| crystal | symmetry | method | V/N [Å^3/atom] |
|---|---|---|---|
| F9 Mn1 Sb1 | P3̄, no. 147 | r2SCAN+rVV10 | 12.5 |
| Cu2 Ge1 Ni1 | P3̄m1, no. 164 | r²SCAN | 11.9 |